| Formula | Case | Theory | Remark | Result |
|---|---|---|---|---|
| InGaZnO₄:Ge (R3m, 25% substitution on the Zn site, [Ge] = 3.1×10²¹ cm⁻³) | Ga/Zn layer-ordered crystal, periodic neutral dopants on Cs sites, pristine r2SCAN cell, no SOC | HSE06 on r2SCAN geometries | not checked against measurements; the host is distorted throughout the cell; the valence band edge is ill-defined | computed mean energy of the impurity band in the gap (above the valence band edge) 2.03 eV; computed bottom of the impurity band in the gap (above the valence band edge) 1.34 eV; computed top of the impurity band in the gap (above the valence band edge) 2.25 eV; filling of the impurity band in the gap 100 %; share on Ge of the impurity band in the gap 35 %; share on Ge's neighbors of the impurity band in the gap 48 % |
| Sb_Zn-doped Zn₂SnO₄ (P₄₁₂₂) at 6.25% site fraction, 1.5×10²¹ Sb/cm³ | neutral dopants periodically arranged on sites of symmetry 2 with 4-fold oxygen coordination, undoped lattice constants from r2SCAN, SOC omitted | HSE06 on r2SCAN geometries | not checked against measurements | computed mean energy of the impurity band in the gap (above the valence band edge) 1.44 eV; computed bottom of the impurity band in the gap (above the valence band edge) 1.11 eV; computed top of the impurity band in the gap (above the valence band edge) 1.50 eV; filling of the impurity band in the gap 100 %; share on Sb of the impurity band in the gap 30 %; share on Sb's neighbors of the impurity band in the gap 48 % |
| β-Ga₂O₃ (space group C2/m) doped with 3.2×10²¹ cm⁻³ Bi (8.33% substitution on the Ga sublattice) | neutral impurity under periodic boundary conditions, site surrounded by 6 O, cell held at the undoped r2SCAN lattice, without spin-orbit coupling | LAK on r2SCAN geometries | not checked against measurements | computed mean energy of the impurity band in the gap (above the valence band edge) 1.35 eV; computed bottom of the impurity band in the gap (above the valence band edge) 0.92 eV; computed top of the impurity band in the gap (above the valence band edge) 1.50 eV; filling of the impurity band in the gap 100 %; share on Bi of the impurity band in the gap 27 %; share on Bi's neighbors of the impurity band in the gap 60 % |
| InSb (F-43m) at a substitutional O doping level of 9.0×10²⁰ cm⁻³ (Sb-site dopant fraction x = 6.25%) | non-SOC calculation, ordered array of charge-neutral dopants, undoped r2SCAN+rVV10 cell parameters | LAK on r2SCAN geometries | not checked against measurements; its carriers are neither clearly free nor bound | computed mean energy of the impurity band in the gap (above the valence band edge) 0.42 eV; computed bottom of the impurity band in the gap (above the valence band edge) 0.00 eV; computed top of the impurity band in the gap (above the valence band edge) 0.60 eV; filling of the impurity band in the gap 50 %; share on O of the impurity band in the gap 5 %; share on O's neighbors of the impurity band in the gap 30 % |
| In₂O₃:Br (Ia-3, 4.17% of O sites, [Br] = 1.9×10²¹ cm⁻³) | neutral dopants on a regular lattice, r2SCAN cell of the dopant-free crystal, SOC off | r²SCAN | not checked against measurements | computed mean energy of the impurity band in the gap (above the valence band edge) 0.11 eV; computed bottom of the impurity band in the gap (above the valence band edge) 0.04 eV; computed top of the impurity band in the gap (above the valence band edge) 0.15 eV; filling of the impurity band in the gap 100 %; share on Br of the impurity band in the gap 12 %; share on Br's neighbors of the impurity band in the gap 2 % |
| Si-doped 2H-MoSe₂ (P63/mmc) with 2.08% of Se sites substituted (6.7×10²⁰ cm⁻³) | bulk layered material, ordered neutral dopants, lattice constants fixed at pristine r2SCAN+rVV10 values, SOC neglected | TASK on r2SCAN+rVV10 geometries | not checked against measurements | computed mean energy of the impurity band in the gap (above the valence band edge) 0.89 eV; computed bottom of the impurity band in the gap (above the valence band edge) 0.83 eV; computed top of the impurity band in the gap (above the valence band edge) 1.02 eV; filling of the impurity band in the gap 0.0 %; share on Si of the impurity band in the gap 23 %; share on Si's neighbors of the impurity band in the gap 28 % |